compound & space group & system & theory & remark & surface energy [J/m2] & measured \\
\hline
(110) β-LiAl surface & Fd3̄m & film thickness 9.0 Å & r²SCAN+D3(BJ) & doubtful: it includes the strain energy of another functional's geometry & 0.99 & - \\
orthorhombic PtNiSi₂ (platinum nickel silicide) & Pmn2₁ & (010) surface plane, film thickness 10.8 Å & DFT (r2SCAN) & doubtful: it includes the strain energy of another functional's geometry & 1.92 & - \\
(101̄1) rhombohedral intermetallic Al₃Ni₂ surface & R3̄m & film thickness 9.5 Å & PET-OMat-S (machine-learned potential) & - & 1.36 & - \\
(110) rock-salt TaC surface & Fm3̄m & film thickness 9.4 Å & DFT (PBEsol) & - & 3.60 & TaC (phase not stated): mean surface energy = 1.29 J/m² (1373 K) \\